filled skutterudite LaOs$_{4}$P$_{12}$ was studied in r2SCAN, where its number of electrons in occupied 3p states per P atom equals 3.4 and its occupied P 3p band center relative to the Fermi level equals -3.86 eV.

beta-GaS (P63/mmc) was studied in r²SCAN + spin-orbit coupling, where its magnitude of the valence-band spin splitting equals 0.00 meV, its valence-band spin-splitting constant equals 0.00 eV Å, its conduction band spin-splitting energy equals 0.00 meV and its spin-splitting coefficient α$_{CB}$ equals 0.00 eV Å.

Within r2SCAN, Co$_{3}$Si (P6$_{3}$/mmc) is found to have an unscreened Drude plasma energy of 4.85 eV, a lowest bare plasma energy over all polarisations of 4.12 eV, an energy of the lowest plasmon mode of 20.52 eV, a Q$_{LSP}$ (−ε′/ε″) at 633 nm of 0.18, an α$_{s}$ (opaque sample) of 35 % and a VLT (10 nm film) of 19 %.

RbCdPuTe$_{3}$ (Cmcm) was studied in r²SCAN+rVV10, where its distance to the convex hull equals 0.0 meV per atom, its cohesive energy per atom equals 3.39 eV per atom, its mass per unit volume equals 6.33 g/cm^3 and its DFT+SOC formation energy equals -1.136 eV per atom.